First-principles data

formula  space group  system  theory  remark  result
GexIr1−xO2 (x = 0.75)  P4_2/mnm  disordered solid solution  DFT-HSE06  -  theoretical E_gap 1.34 eV
BaN  P-1  -  r2SCAN+rVV10  -  E_hull 49 meV/atom; cohesive energy 4.17 eV/atom; N(EF) 0.52 per eV per atom; bare Sommerfeld coefficient 2.46 mJ/(mol K²); ρ 4.29 g/cc
Cs3B6H12S4Br  P63mc  holes  r2SCAN+SOC  The holes are so heavy that they may hop rather than move in bands, which the calculation assumes  peak relaxation-time-normalized power factor at 600 K 3.0 ×10¹⁰ W/(m K² s); peak relaxation-time-normalized power factor at 900 K 3.4 ×10¹⁰ W/(m K² s)
ZrNiRhAu  Pmmm  -  DFT-r2SCAN  -  Au quadrupolar coupling magnitude 131 MHz; highest ν_NQR(Au) 66.6 MHz
HfZr2RhAu2Al3  Amm2  -  DFT-r2SCAN  -  main component Vzz of the EFG tensor at Au -11.9 ×10²¹ V/m²; asymmetry parameter η of the Au EFG tensor 0.24
monoclinic titanium(II) oxide  C2/m  -  r2SCAN+U  -  max. atomic-sphere spin moment ms 0.74 Bohr magnetons
Sc2FeIn  P4/mmm  -  DFT-r2SCAN  -  Pugh ratio (K/G) 1.92
Fe3Lu on an amorphous SiO2 substrate  -  -  DFT-r2SCAN  a learned potential made the glass; the effective work function missed its lab check  work per unit area to separate the interface without relaxation 2.528 J/m^2
zinc monosulfide  P3m1  conduction electrons  HSE06+SOC  -  peak relaxation-time-normalized power factor at room temperature 1.5 ×10¹⁰ W/(m K² s); peak relaxation-time-normalized power factor at 600 K 4.5 ×10¹⁰ W/(m K² s); peak relaxation-time-normalized power factor at 900 K 8.0 ×10¹⁰ W/(m K² s)
Ti4IrZn3  P4/mmm  193Ir Mössbauer spectrum  DFT-r2SCAN  -  ΔEQ(Ir) -0.04 mm/s; main component Vzz of the EFG tensor at Ir -0.25 ×10²¹ V/m²; asymmetry parameter η of the Ir EFG tensor 0.00
CaAuP  P6_3/mmc  conduction electrons  HSE06+SOC  -  Seebeck coefficient at 600 K and a carrier concentration of 1e+18 cm⁻³ -79 μV/K; Seebeck coefficient at 600 K and a carrier concentration of 1e+19 cm⁻³ -100 μV/K; Seebeck coefficient at 600 K and a carrier concentration of 1e+20 cm⁻³ -157 μV/K; Seebeck coefficient at 600 K and a carrier concentration of 1e+21 cm⁻³ -102 μV/K
IrNb4Se10  P-1  -  r2SCAN+rVV10  -  main component Vzz of the EFG tensor at Ir -12.5 ×10²¹ V/m²; asymmetry parameter η of the Ir EFG tensor 0.82; Ir quadrupolar coupling magnitude 247 MHz; highest ν_NQR(Ir) 137 MHz